Calculated properties

Calculations on EuAlTaO5 [C2/c] with r²SCAN yield a magnetic moment of 0.88 μB/atom.
Calculations on Pd3(AsO4)2 [P-1] with r²SCAN yield a mean Bader charge (Pd) of 1.02 e, a mean Bader charge (As) of 2.78 e and a mean Bader charge (O) of -1.08 e.
Calculations on PtVS2 [P63/mmc] with r²SCAN yield a states at the Fermi level of 0.32 per eV per atom.
With r2SCAN+rVV10, we obtain for Cs2RbPa3S8 [P1] a nearest neighbours (Pa–S) of 2.65 Å, a nearest neighbours (Rb–S) of 3.17 Å and a nearest neighbours (Cs–S) of 3.28 Å.
Calculations on TiVWAl [F-43m] with r²SCAN yield a log moment slope with log volume of 3.57 and a hydrostatic bulk modulus of 168 GPa.
Calculations on Na2MgBr4 [Cmmm] with r2SCAN+rVV10 yield an electrons per atom (filled shells, Br 4p) of 5.7 and a band centre from the valence band top (filled shells, Br 4p) of -1.13 eV.
Calculations on C10H22MgO2 [C2/c] with r2SCAN+rVV10 yield an elastic constant (C46) of -1.7 GPa.
With r2SCAN+rVV10, we obtain for In3SnTe4 [I4/mmm] a resistivity times mean free path along worst axis of 20.2 ×10⁻¹⁶ Ω m².
Calculations on CrNiP [P-62m] with r²SCAN yield a resistivity times mean free path along worst axis of 45.2 ×10⁻¹⁶ Ω m² and a spin polarisation of current of 47 %.
With r²SCAN, we obtain for Mg5InGa [C2/c] a width of hyperbolic range of 0.00 eV and a mean interband ε2 from 800 to 2500 nm of 62.
With r²SCAN, we obtain for Sc4Ru2In5 [P2/m] a volume of 21.1 Å³/atom.
With r²SCAN, we obtain for MnNiRh4Ga2 [P4/mmm] a volume of 13.3 Å³/atom.